PBE+D3(BJ) gives trigonal Sn$_{2}$S$_{3}$Se [P3m1] (at 1.5 GPa) a volumetric change of -4.337 %.